DFT results

CH3CH2CH2CH3 adsorbed on CoSi2(110) exposing both Co and Si atoms | r²SCAN+rVV10//rev-vdW-DF2 (remark: the same calculation in rev-vdW-DF2 missed its lab check on binding energies) | Gibbs adsorption energy within the harmonic approximation at 200 °C and 10 Pa 0.62 eV | Gibbs adsorption energy within the harmonic approximation at 300 °C and 10 Pa 0.85 eV | Gibbs adsorption energy within the harmonic approximation at 400 °C and 10 Pa 1.07 eV